formula; space group; method; energy of mixing from CdHgTe2 and CdHgSe2 in the P3m1 structure [meV/atom]
Cd4Hg4Te7Se; P3m1, No. 156; DFT (PBEsol); 0.934